LiYMgWN4 (Pc, monoclinic) by r²SCAN → shear modulus of elasticity 25 GPa, E 67 GPa
CsCuHfTe3 (P2_1/m, monoclinic) by r2SCAN+rVV10 → shear modulus of elasticity 15 GPa, E 38 GPa
V3(O2)F13 (C2) by r2SCAN+U+rVV10 → shear modulus of elasticity 6.3 GPa, E 15.6 GPa
KCaHF2 (Pnma, orthorhombic) by r²SCAN → shear modulus of elasticity 21 GPa, E 54 GPa
FeHf4S8 (F-43m) by r2SCAN+rVV10 → shear modulus of elasticity 28 GPa, E 74 GPa
CuBeCoO3 (R3m, rhombohedral) by r2SCAN+U → shear modulus of elasticity 92 GPa, E 241 GPa
WBO3 (P6_322, hexagonal) by r2SCAN+U → shear modulus of elasticity 82 GPa, E 216 GPa
Sc2N (R-3m, rhombohedral) by r²SCAN → shear modulus of elasticity 56 GPa, E 143 GPa
LiBSe2 (I-42d, tetragonal) by r2SCAN+rVV10 → shear modulus of elasticity 31 GPa, E 80 GPa
BaSr2Be4Si4B4O21 (Pmn2_1, orthorhombic) by r²SCAN → shear modulus of elasticity 60 GPa, E 142 GPa
Sr2Mg4InGa2AlN8 (P2/m, monoclinic) by r²SCAN → shear modulus of elasticity 67 GPa, E 171 GPa
potassium ditelluride (Pbam, orthorhombic) by r2SCAN+rVV10 → shear modulus of elasticity 12 GPa, E 29 GPa
PbRu2O6 (P-31m, trigonal) by r²SCAN → shear modulus of elasticity 46 GPa, E 119 GPa
Sc5MoTcC7 (Amm2, orthorhombic) by GGA-PBEsol → shear modulus of elasticity 103 GPa, E 259 GPa
Mg2AlSbN4 (I-4, tetragonal) by r²SCAN → shear modulus of elasticity 78 GPa, E 198 GPa
Cs2PbSi (I4_1/a, tetragonal) by r²SCAN → shear modulus of elasticity 7 GPa, E 17 GPa